## gas-phase reaction Al(SiCl3)Cl2 → AlCl2 + SiCl3
PBE0-D3(BJ) results
Al-Si bond distance to the departing ligand in the reactant complex: 2.432 angstrom
total Wiberg-Mayer bond order to the leaving ligand: 0.82
k_rel (relaxed force constant) of the bond undergoing dissociation: 145 N/m
total Bader charge of the departing ligand in the reactant complex: -0.63 e
bond snapping energy (electronic, unrelaxed fragments): 285 kJ mol⁻¹

## gas-phase reaction AlMe2(SiMe3) → AlMe2 + SiMe3
PBE0-D3(BJ) results
Al-Si bond distance to the departing ligand in the reactant complex: 2.473 angstrom
total Wiberg-Mayer bond order to the leaving ligand: 0.90
k_rel (relaxed force constant) of the bond undergoing dissociation: 124 N/m
total Bader charge of the departing ligand in the reactant complex: -0.63 e
bond snapping energy (electronic, unrelaxed fragments): 282 kJ mol⁻¹